DFT results

* cubic C (space group Fd$\bar{3}$m), interstitial N at the 30° Shockley partial, Burgers vector 1/6⟨112⟩, line along ⟨110⟩, glide plane (111), core structure: glide set, with its core atoms paired along the line, one defect per 10.1 Å of line: r2SCAN shortest interatomic distance to N at the core in charge state 0 1.28 Å, Löwdin charge on N at the dislocation core in charge state 0 -0.17 e, local magnetic moment of N at the dislocation core, charge state 0 (Hirshfeld partitioning) 0.10 Bohr magnetons, distance from the dislocation core center to the most stable site, q = 0 1.3 Å, Voronoi excess volume, before segregation, of its most favourable core site at charge 0 4.0 %